Simulation summary

At the RPBE//r²SCAN+rVV10 level, the reaction O-H* + SiMe3Cl → O-SiMe2Cl* + CH4 (first ligand exchange) on α-cristobalite SiO2(101) with single silanols (one OH per surface Si) at 4.9 per nm² (surface cell area 1.63 nm²) (remark: r2SCAN+rVV10 missed its lab check on barriers; a lower path may exist; other bonds change too) shows a forward reaction barrier from the adsorbed state of 2.05 eV, a transition-state energy relative to the separated reactants of 2.18 eV, an activation energy of the reverse reaction starting from the adsorbed products of 3.22 eV and an overall activation energy, largest rise from any state to a later one, with desorption included of 2.18 eV. According to rev-vdW-DF2, cyclo[C(CH2CH2)CHCHCHCHCH]* + O* → cyclo[C(CHCH2)CHCHCHCHCH]* + OH* on Ru(10-15) (remark: a lower path, on which other bonds change too, may exist) has a d_TS(C-H), breaking bond of 1.39 Å, a H-O bond length in the transition state (forming bond) of 1.39 Å, a magnitude of the imaginary frequency at the transition state in the rigid-slab approximation of 1420 cm⁻¹, a net Bader charge of the adsorbate at the transition state of -1.34 e and a ZPE correction to E_a,fwd of -0.23 eV. At the r²SCAN-D4/SMD//B3LYP-D4 level, the aqueous cleavage of the In-O bond of [In(OH)3-OSi(OH)3]⁻ (a cluster model of a silicate of In) by H2O2 (keeping its O-O bond) (3 additional explicit water molecules, 1 M etchant, alternative to the lowest pathway found, incoming group binds to the metal first) (remark: this method missed its lab check; the metal has fewer neighbors than in many solids, so may react far more easily than its film; the metal may hold too few waters; ωB97M-V's barriers on metals are below measured ones; forms with a further bridge, which can be much lower, were left out) shows a Gibbs energy of activation at 25 °C taken as the largest increase from the reactants or any preceding minimum of 30.5 kJ mol⁻¹. According to PBE0-D3(BJ)//ωB97X-D3(BJ), the dissociative attachment of a free electron to SiFClBr2 (gas phase, products SiFBr2⁻ and Cl) (remark: not checked against measurements) has an E_th (thermochemical, 0 K) of 1.71 eV. According to CCSD(T)//PBE0-D3(BJ), the gas-phase reaction V(OMe)4 → VH(OMe)3 + HCHO (remark: not checked against measurements) has a ΔrH(298 K) of 221.6 kJ mol⁻¹. According to r²SCAN+rVV10, the reaction O-H* + HfCl4 → O-HfCl3* + HCl at a full inhibitor layer of bis(dimethylamino)dimethylsilane (bound by SiMe2(NMe2)2 + H* → SiC4H12N* + C2H7N; 1.8 per nm²) on amorphous Al2O3 surface with an OH density of 7.2 nm⁻² (1.11 nm² surface unit cell) (remark: not checked against measurements; one patch of a glass that a learned potential made; the separated products may be too high; the slab has a lower form) has a reaction energy including product desorption, relative to the separated reactants of -0.19 eV. According to transition-state theory on HSE06-D3(BJ)//r²SCAN+rVV10, the reaction AsH3(g) → AsH2* + H* (dissociative adsorption; AsH2 goes to the Si atom and H to the P atom) at the two atoms of one dimer (bare Si and bare P) on clean Si(001)-2×1 (2.36 nm² cell) (remark: r2SCAN+rVV10 missed its lab check on barriers; its electronic state is in doubt) has a log10(rate/s⁻¹) per free site from the gas at 1 Torr, 400 °C of 2.9, a log10(rate/s⁻¹) per free site from the gas at 1 Torr, 600 °C of 2.9, a log10(rate/s⁻¹) per free site from the gas at 1 Torr, 800 °C of 3.0 and a log10(rate/s⁻¹) per free site from the gas at 1 Torr, 1000 °C of 3.1. At the ωB97M-V/SMD//B3LYP-D4 level, the aqueous Ga(OH)2(H2O)-NHGa(OH)2(H2O) + F⁻ reaction (Ga–N cleavage, GaN cluster model) (plus 3 explicit H2O, etchant conc. 1 M, route beginning with attachment of the incoming group to the metal) (remark: this method missed its lab check; includes the metal's uptake of water; the metal may hold too few waters; forms with a further bridge, which can be much lower, were left out) shows a Gibbs free energy of association of the separated reactants into the reactant complex at 25 °C of 4.5 kJ mol⁻¹, a ΔG of TS1 for Ga-F bond formation at 25 °C with respect to the separate reactants of 30.4 kJ mol⁻¹, a relative Gibbs energy ΔG of the intermediate (bond uncleaved, incoming non-water group bound to the metal, 25 °C, separated reactants as zero) of -14.6 kJ mol⁻¹, a ΔG‡(TS2) with respect to the separated reactants for Ga–N bond scission at 25 °C of 38.3 kJ mol⁻¹ and a Gibbs energy ΔG of the post-reactive complex relative to the reactants at infinite separation (25 °C) of -22.6 kJ mol⁻¹. According to B3LYP-D4/C-PCM, the fourth intermediate in the aqueous cleavage of the Si-O bond of Si(OH)F2-OSiH3 (a cluster model of SiO2) by HF2⁻ with NH4⁺ (3 further explicit waters, etchant at 1 mol/L, its parts already together, associative path; at this point: adduct) has a Si–O distance to the leaving group of 1.940 Å. At the RPBE//rev-vdW-DF2 level, CH3Cl on Si-terminated C54-TiSi2(111) (remark: the same calculation in rev-vdW-DF2 missed its lab check) shows an adsorption energy, with more negative values meaning stronger binding of 0.25 eV and a formation energy E_f with respect to gaseous CH4, HCl and H2 of 1.19 eV. At the PBE0-D3(BJ) level, the gas-phase reaction Zn(dmap)2 + H2O → Zn(OH)(dmap) + Hdmap (dmap: 1-dimethylamino-2-propoxo) shows a magnitude of the imaginary frequency at the transition state of 562 cm⁻¹, a d_TS(O-H), breaking bond of 1.151 Å, a d_TS(Zn-O), breaking bond of 2.160 Å, a forming O-H bond length in the transition state of 1.279 Å and a forming Zn-O bond length in the transition state of 2.065 Å. At the r²SCAN + SOC level, D019 MoRh3 (space group P6_3/mmc) (remark: not checked against measurements) shows a spin-summed Fermi surface area of 33.5 Å⁻², a Fermi velocity averaged over the Fermi surface of 4.31 ×10⁵ m/s and a density of states at the Fermi level of 0.830 states/(eV atom).